DFT results

formula  space group  functional  remark  formation energy per atom [eV atom⁻¹]  expt.
ordered Ga₀.₆Al₀.₄As₀.₈Sb₀.₂  R3m, no. 160  GGA-PBEsol  -  -0.30  -
Hg₆S₂SeTe₃  P3m1, no. 156  r²SCAN  -  -0.18  -
tetraphosphorus triselenide  Pnma, no. 62  rVV10  -  -0.01  -
LuAlTa₂O₈  P2/m, no. 10  HSE  -  -3.13  -
Mg2Zn2Se3S  C2  r²SCAN  -  -1.18  -
MgHg2Zn3Te6  P3m1  MACE-MPA-0+D3(BJ) (machine-learned potential)  -  -0.34  -
ZrScV10  C2/m  MACE-MPA-0 (machine-learned potential)  -  0.16  -
Ag₃Sc₂Au₂Zn  P4̄m2, no. 115  optB86b-vdW  doubtful: it includes the strain energy of another functional's geometry  -0.42  -
Rb3K2AgSb2  R-3m  HSE  -  -0.46  -
Rh₂ZnB₂  I4/mmm, no. 139  LDA  -  -0.34  -
Sn₂Ge₃C  P3m1, no. 156  r²SCAN  -  0.41  -
LiScIrSb  F4̄3m, no. 216  MACE-MPA-0 (machine-learned potential)  -  -0.77  -
CsKGeCl₆  F4̄3m, no. 216  LDA  doubtful: it includes the strain energy of another functional's geometry  -1.58  -
AgAu₂Al  Cm, no. 8  PET-OMAD-S (machine-learned potential)  -  -0.23  -
TiN₂O₆F₂  P3̄, no. 147  r²SCAN  doubtful: it includes the strain energy of another functional's geometry  -0.88  -
BaPdAlSi₂  I4̄m2, no. 119  LDA  -  -0.59  -
chalcopyrite Ga₀.₅Al₀.₅P  -  MS2  -  -0.59  -
Ta2MoWS8  P1  mBEEF  doubtful: it includes the strain energy of another functional's geometry  -0.90  -
Nb₄V₂C₃  P31m, no. 157  HSE  -  -0.60  -
Mg₂LiAlSe₄  Cm, no. 8  MACE-MPA-0 (machine-learned potential)  -  -1.14  -
ordered CdSn₀.₅Ge₀.₅P₂  I4̄, no. 82  optB88-vdW  doubtful: it includes the strain energy of another functional's geometry  -0.07  -
Rb₄AuHCl₂  P2/m, no. 10  GGA-PBEsol  -  -1.03  -
Sc₂In₂Al₃N₇  R3m, no. 160  LDA  doubtful: it includes the strain energy of another functional's geometry  -1.28  -
Hf₄GaP  I422, no. 97  HSE  doubtful: it includes the strain energy of another functional's geometry  -0.83  -
Na2Mg2PBi  P4mm  GGA-PBEsol  -  -0.47  -
CaInF₆  Fm3̄m, no. 225  LDA  -  -2.77  -
MgGePAs  I212121  PET-MAD-S 1.6+D3(BJ) (machine-learned potential)  -  -0.37  -
zirconium(IV) nitride  Pnma, no. 62  LDA  doubtful: it includes the strain energy of another functional's geometry  -1.93  -
TaNiGe  P6̄m2, no. 187  MACE-MPA-0 (machine-learned potential)  -  -0.31  -
NbNi  P4/mmm  HSE  doubtful: it includes the strain energy of another functional's geometry  -0.08  NbNi (phase not stated): formation enthalpy -45.2 kJ/mol
BaCaMgAu₂  I4̄m2, no. 119  HSE  doubtful: it includes the strain energy of another functional's geometry  -0.57  -
RbAcSeTe  R3m  optB88-vdW  -  -1.73  -